Computed values

Formula; System; Theory; Remark; Quadrupole coupling C_Q of ¹⁷O [MHz]
reduced-density amorphous InGaZnO4 (ρ = 5.53 g cm⁻³); "O atom (bonded to 3 In and 1 Zn; 2.91 Å from the defect) at an O vacancy holding one H (charge -1; as H on metal; the missing O was bonded to 3 In and 1 Ga; nearest metals Zn at 1.4 Å, In at 1.8 Å, In at 2.3 Å, Ga at 3.0 Å and Ga at 3.5 Å)"; HSE06 on r2SCAN geometries; "such values missed their lab check; a learned potential made the glass; metals trap two of the electrons, and in HSE06 such forms are almost never as stable as charge +1; includes a lasting rearrangement of the glass"; 3.76